Crystal	Case	Method	Remark	Result
bare (110) face of tungsten	reaction WOCl4 → WOCl3* + Cl* at a full inhibitor layer of butanethiol (bound by BuSH → C4H9S* + ½ H2; 6.1 per nm²), less one molecule per cell,, 1.48 nm² cell, gas at 10 Pa	transition-state theory on rev-vdW-DF2//r2SCAN+rVV10	not checked against measurements; a lower path may exist; from a constrained structure, not a true saddle; its electronic state is in doubt; the adsorbed precursor is ionized, so this holds only at about one per cell; the inhibitors move aside, over an unknown barrier; the rate leaves out the wait in a deeper state, so may be far too fast; the reference layer relaxed to a lower form; the top may be a constrained point on the way into the layer; with estimated vibrations	log10 of the rate constant of the reaction from the adsorbed state in s⁻¹ (400 °C) 10.5
amorphous HfO$_2$ with 6.7×10¹⁴ OH/cm²	reaction [C6H5FN]* + HfCl4 → Cl* + [C6H5FN]HfCl3 at a full inhibitor layer of FC6H4NH2 (bound by FC6H4NH2 + OH* → C6H5NF* + H2O; 3.3 per nm²), 1.19 nm² cell, gas at 10 Pa	transition-state theory on HSE06-D3(BJ)//r2SCAN+rVV10	not checked against measurements; from a constrained structure, not a true saddle; one patch of a glass that a learned potential made; the constraint may raise the top; with estimated vibrations	log10 of the rate constant of the reaction from the adsorbed state in s⁻¹ (250 °C) 7.2
bare TiN(100)	reaction Ru(cymene)(chd) → Ru(cymene)* + chd* (Ru(cymene)(chd) = (1,3-cyclohexadiene)(p-cymene)ruthenium) at a full inhibitor layer of acetic acid (bound by AcOH → C2H3O2* + ½ H2; 5.6 per nm²), less one molecule per cell,, 1.78 nm² cell, gas at 10 Pa	transition-state theory on rev-vdW-DF2//r2SCAN+rVV10	not checked against measurements; from a constrained structure, not a true saddle; with estimated vibrations	log10 of the rate constant of the reaction from the adsorbed state in s⁻¹ (250 °C) -40.0
bare Cu(111)	reaction Ru(PhEt)(Et-chd) → Ru(PhEt)* + Et-chd* (Ru(PhEt)(Et-chd) = (1-ethyl-1,4-cyclohexadiene)(ethylbenzene)ruthenium) at a full inhibitor layer of butanethiol (bound by BuSH → C4H9S* + ½ H2; 6.1 per nm²), 1.48 nm² cell, gas at 10 Pa	transition-state theory on rev-vdW-DF2//r2SCAN+rVV10	not checked against measurements; a structure isn't fully relaxed; a surface atom is drawn up, over an unknown barrier; from a constrained structure, not a true saddle; its electronic state is in doubt; with estimated vibrations	log10 of the rate constant of the reaction from the adsorbed state in s⁻¹ (250 °C) -29.0
amorphous Al$_2$O$_3$ with 7.2×10¹⁴ OH/cm²	reaction O-H* + Ru(EtCp)(NC4H4) → O-Ru(NC4H4)* + EtCpH (Ru(EtCp)(NC4H4) = (ethylcyclopentadienyl)(pyrrolyl)ruthenium), 1.11 nm² cell, gas at 10 Pa	transition-state theory on optB88-vdW//r2SCAN+rVV10	r2SCAN+rVV10 missed its lab check on sticking probabilities; a lower path may exist; one patch of a glass that a learned potential made; the slab has a lower form	log10 of the rate constant of the reaction from the adsorbed state in s⁻¹ (250 °C) -11.9
amorphous SiO$_2$ with 4.1×10¹⁴ OH/cm²	reaction O-[C3H9Si]* + SiH2I2 → O-SiH2I* + [C3H9Si]I at a full inhibitor layer of (dimethylamino)trimethylsilane (bound by SiMe3(NMe2) + H* → SiC3H9* + C2H7N; 2.8 per nm²), less one molecule per cell,, 1.45 nm² cell, gas at 10 Pa	transition-state theory on rev-vdW-DF2//r2SCAN+rVV10	not checked against measurements; one patch of a glass that a learned potential made; the slab has a lower form; with estimated vibrations	log10 of the rate constant of the reaction from the adsorbed state in s⁻¹ (400 °C) -4.8
bare (0001) face of ruthenium	reaction HfCpCl3 → Hf(C5H5)Cl2* + Cl* (HfCpCl3 = trichloro(cyclopentadienyl)hafnium) at a full inhibitor layer of bis(dimethylamino)dimethylsilane (bound by SiMe2(NMe2)2 → SiC6H17N2* + ½ H2; 1.9 per nm²), 1.57 nm² cell, gas at 10 Pa	transition-state theory on r2SCAN+rVV10	not checked against measurements; from a constrained structure, not a true saddle; the inhibitors move aside, over an unknown barrier; the top may be a constrained point on the way into the layer; with estimated vibrations	log10 of the rate constant of the reaction from the adsorbed state in s⁻¹ (250 °C) 1.8
bare Co(0001)	reaction RuCpEt(CO)2 → Ru(C5H5)Et(CO)* + CO* (RuCpEt(CO)2 = dicarbonyl(cyclopentadienyl)(ethyl)ruthenium), 0.84 nm² cell, gas at 10 Pa	transition-state theory on rev-vdW-DF2//r2SCAN+rVV10	this method missed its lab check on sticking probabilities	log10 of the rate constant of the reaction from the adsorbed state in s⁻¹ (250 °C) 12.2
H–Si(110) (every top-layer Si singly H-terminated)	reaction Si-H* + Hf(MeCp)2Me(OMe) → Si-Me* + HfH(MeCp)2(OMe) (Hf(MeCp)2Me(OMe) = methoxo(methyl)bis(methylcyclopentadienyl)hafnium), 1.25 nm² cell, gas at 10 Pa	transition-state theory on HSE06-D3(BJ)//r2SCAN+rVV10	r2SCAN+rVV10 missed its lab check on sticking probabilities; with estimated vibrations	log10 of the rate constant of the reaction from the adsorbed state in s⁻¹ (250 °C) -7.2